Simulation summary

[r²SCAN] AgAlOSe in P4/nmm: density of electronic states g(E) within roughly 0.2 eV on either side of the Fermi level = 0.120 states/eV per atom
[DSH] LaLiCdAs2 in P3m1, -1.5% biaxial strain in the (0001) plane: calculated direct gap Eg,dir = 1.607 eV
[HSE] SrSnSe2 in Pmc21: calculated direct gap Eg,dir = 0.563 eV
[HISS] Pt5GeP in P4/mmm: calculated band gap = 0.0 eV
[SCAN] Mg2VSb3 in Cmcm: calculated band gap = 0.0 eV
[DFT-LDA] ordered CuIn0.5Ga0.5S2 in I-42m, at 6 GPa: calculated band gap = 0.4 eV
[MS2] Pt6GaSn in Fm-3m, at 12 GPa: density of electronic states g(E) within roughly 0.2 eV on either side of the Fermi level = 0.457 states/eV per atom
[DFT-LDA] C4H10N2Se4 in P21/c (remark: doubtful: it includes the strain energy of another functional's geometry): heat of formation = -0.2 eV per atom